DFT results

PdPtS₂, (100)-oriented slab, about 9 Å thick ({101} on the underlying tetragonal axes), with Se for the outermost S
functional: DFT-PBE
⟨dNN⟩: 2.324 Å
vertical distance between the top and bottom atoms: 7.987 Å
distance from a substituted site to the nearest host atom in the film: 2.398 Å

BiSb (R3m), (11-20) surface, 6.6 Å film
functional: DFT (LDA)
⟨dNN⟩: 2.846 Å
film thickness t from the outermost nuclear positions: 4.197 Å
minimum interatomic distance: 2.751 Å

TiSiC₂ (#186), (101̄0) face, 11.1 Å film
functional: DFT-PBE
⟨dNN⟩: 1.889 Å
film thickness t from the outermost nuclear positions: 10.62 Å
minimum interatomic distance: 1.801 Å

Hg₃SeTe₂ (#156), (112̄0) face, 9.1 Å film
functional: DFT-PBEsol
⟨dNN⟩: 2.687 Å
film thickness t from the outermost nuclear positions: 7.535 Å
minimum interatomic distance: 2.593 Å